{"compound": "amorphous InGaZnO_x (In/Ga/Zn molar ratio 5/1/6)", "system": "O atom (bonded to 4 Zn at 1.93 to 2.10 Å), defect-free, melt-quenched sample 1", "method": "LAK on r2SCAN geometries", "remark": "such values missed their lab check; a learned potential made the glass", "C_Q (e²qQ/h) of ¹⁷O [MHz]": 1.21}